| Formula | Space group | System | Method | Lowest zone-centre optic mode frequency (negative when imaginary) [cm^-1] |
|---|---|---|---|---|
| ordered CdS0.75Te0.25 | No. 156 | -2.4% biaxial strain in the (0001) plane | PET-MAD-S 1.6 (machine-learned potential) | 26.04 |